First-principles data

Q: What does HSE06 give for monoclinic Mg₃Te₂S in Cc, monoclinic (at p = 1.5 GPa)?
A: The calculated direct band gap is 3.311 eV.

Task: estimate the SevenNet-l3i5 (machine-learned potential) result for rhombohedral Sc₂Co₃Ir in R3̄m, rhombohedral.
Answer: heat of formation -0.53 eV/atom

Task: estimate the r2SCAN result for triclinic MgInAlSe₃S in P1, triclinic.
Answer: density ρ 3.875 g/cc, average nearest-neighbor distance 2.380 Å, lattice parameter a 5.859 Å, b-axis length 5.900 Å, unit-cell parameter c 6.785 Å and mean Se–neighbor distance (3 nearest neighbors) 2.525 Å

Task: estimate the r2SCAN result for Ba3La3YO9 in R3.
Answer: average ε∞ 3.941, static refractive index n(0) averaged over directions 1.985 and ne − no 0.002